First-principles data

At the r²SCAN+SOC level, Co2PdGa3 intermetallic (space group P4/mmm, No. 123) shows an orbital moments (spins along c, Co) of 0.026 μB, an orbital moments (spins along c, Pd) of 0.001 μB, an orbital moments (spins along a, Co) of 0.032 μB and an orbital moments (spins along a, Pd) of 0.003 μB.

At the r²SCAN+U level, weberite CrMnNa2F7 shows an energy above hull of 19 meV/atom and a density of 3.32 g/cm³.